Calculated properties

r2SCAN+rVV10 gives AgTe₃ (Im3̄m) a reflectance contrast between polarisations at 633 nm of 0 points, an average interband ε2 from 800 to 2500 nm of 36.4, a volume-normalized absorption cross-section of a small spherical particle in water, averaged over λ = 700–1350 nm of 1.3 μm² per μm³ and a volume-normalized absorption cross-section of a small spherical particle in water, averaged over λ = 400–700 nm of 37.4 μm² per μm³.

r2SCAN+rVV10 gives TlCa₄O₅ (I4/m) a reflectance contrast between polarisations at 633 nm of 11 points.

r2SCAN gives TiOBr (Pmmn) a reflectance contrast between polarisations at 633 nm of 54 points.

r2SCAN predicts that Mg₅Ta₃N₈ (R3̄m) has a reflectance contrast between polarisations at 633 nm of 1 points.

r2SCAN gives Ni₁₅O₁₆ (R3̄m) a reflectance contrast between polarisations at 633 nm of 2 points, an average interband ε2 from 800 to 2500 nm of 2.9, a volume-normalized absorption cross-section of a small spherical particle in water, averaged over λ = 700–1350 nm of 3.4 μm² per μm³ and a volume-normalized absorption cross-section of a small spherical particle in water, averaged over λ = 400–700 nm of 3.3 μm² per μm³.

r2SCAN predicts that Sc₃SeS₂ (Immm) has a reflectance contrast between polarisations at 633 nm of 3 points, an average interband ε2 from 800 to 2500 nm of 19.9, a volume-normalized absorption cross-section of a small spherical particle in water, averaged over λ = 700–1350 nm of 5.6 μm² per μm³ and a volume-normalized absorption cross-section of a small spherical particle in water, averaged over λ = 400–700 nm of 48.8 μm² per μm³.

r2SCAN predicts that Sc₆Ga₂N (Fm3̄m) has a reflectance contrast between polarisations at 633 nm of 0 points, an average interband ε2 from 800 to 2500 nm of 24.5, a volume-normalized absorption cross-section of a small spherical particle in water, averaged over λ = 700–1350 nm of 5.1 μm² per μm³ and a volume-normalized absorption cross-section of a small spherical particle in water, averaged over λ = 400–700 nm of 18.2 μm² per μm³.

r2SCAN predicts that La2Bi2O7 (Fd-3m) has a reflectance contrast between polarisations at 633 nm of 0 points, an average interband ε2 from 800 to 2500 nm of 0.3, a volume-normalized absorption cross-section of a small spherical particle in water, averaged over λ = 700–1350 nm of 0.6 μm² per μm³ and a volume-normalized absorption cross-section of a small spherical particle in water, averaged over λ = 400–700 nm of 4.4 μm² per μm³.

r2SCAN gives Y₃Se₂S (Immm) a reflectance contrast between polarisations at 633 nm of 13 points.

PBEsol gives La₄GeSbTe₂ (P2/m) (wavelength: 633, thickness: 10) a reflectance contrast between polarisations at 633 nm of 4 points and an a* − b* of -2.9.

r2SCAN gives Cs12K3Au4 (Im-3m) a reflectance contrast between polarisations at 633 nm of 0 points.

r2SCAN+rVV10 gives Li₃H₂ (R3̄m) a reflectance contrast between polarisations at 633 nm of 49 points.